Calculated properties

formula  space group  method  DOS at EF [per eV per atom]
Ca2AuZn5  Cmcm, #63  DFT-r2SCAN  0.43
Pd7Pt2Bi2  Imm2  DFT-r2SCAN  0.73
Zr3PdZn8  R3m, #160  DFT-r2SCAN  0.33
LaMgNi2Ge2  P-3m1, #164  DFT-r2SCAN  0.63
Y3Co2Si4  C2/m, #12  DFT-r2SCAN  0.45
TaCuGaAl  Pmmm, #47  DFT-r2SCAN  0.23
Y6SnSb2Te3  C2/m  r²SCAN+rVV10  0.32
Ni7GaSb2  I4/mmm, #139  DFT-r2SCAN  0.53